DFT results

## CH2NH_ads → CH2N_ads + H_ads on aluminum-terminated RuAl(100)
optB88-vdW//rev-vdW-DF2 results
remark: the same calculation in rev-vdW-DF2 missed its lab check
activation energy from the adsorbed reactant: 1.71 eV
saddle-point energy with respect to the gaseous reactant: -0.10 eV

## the reaction Al(acac)Cl* → Al(acac)* + Cl* on Al-terminated θ-CuAl2(001), acac: acetylacetonate
optB88-vdW//rev-vdW-DF2 results
remark: the same calculation in rev-vdW-DF2 missed its lab check; the surface itself rearranges
activation energy from the adsorbed reactant: 1.00 eV

## the reaction CpH* → (Cp)* + H* on Ni/Si-terminated NiSi(010) (axes b < a < c)
rev-vdW-DF2 results
remark: this method missed its lab check
activation energy from the adsorbed reactant: 0.95 eV
saddle-point energy with respect to the gaseous reactant: -1.37 eV

## the reaction SiH3SiH2* → SiH3* + SiH2* on Si-terminated ZrSi2(021) (axes c < a < b)
r²SCAN+rVV10//rev-vdW-DF2 results
remark: the same calculation in rev-vdW-DF2 missed its lab check
activation energy from the adsorbed reactant: 0.50 eV

## the reaction SiH3N(CH3)2* → SiH2N(CH3)2* + H* on Co/Si-terminated CoSi(100) precovered with 1.3 iPr-amd per nm², 1.56 nm² cell, iPr-amd: N,N'-diisopropylacetamidinate
RPBE//rev-vdW-DF2 results
remark: it may split as it lands; the reactant is unbound in this method, so this means little
activation energy from the adsorbed reactant: 0.07 eV

## CHNH* decomposition to CH* + NH* on an Si-terminated IrSi(011) slab with axes labelled so that b < a < c
RPBE//rev-vdW-DF2 results
activation energy from the adsorbed reactant: 1.80 eV

## CH2CH(a) → CH2(a) + CH(a) at the Si-terminated Mo3Si(110) surface
RPBE//rev-vdW-DF2 results
activation energy from the adsorbed reactant: 1.26 eV

## the reaction CH2* → CH* + H* on Rh(211)
RPBE//rev-vdW-DF2 results
activation energy from the adsorbed reactant: 0.34 eV